Calculated properties

LAK ΔSCF on r2SCAN geometries predicts that a Ga atom (neighbours O at 1.83, 1.91 and 1.95 Å; H at 1.54 Å; nearest metal Ga at 2.68 Å; 1.54 Å from the defect) at interstitial H (charge -1; as H on metal; nearest metals Ga at 1.5 Å, Ga at 2.5 Å, Ga at 2.6 Å, Zn at 3.2 Å and Ga at 3.4 Å) in low-density a-InGaZnO4 (ρ = 5.53 g/cm³) (remark: not checked against measurements; a learned potential made the glass; usually not the lowest form at this charge; includes a lasting rearrangement of the glass; without the cell's charged background, about 0.2 eV higher per unit of positive charge) has a ΔEB(Ga 2p) with respect to the pristine-film Ga average of 0.20 eV.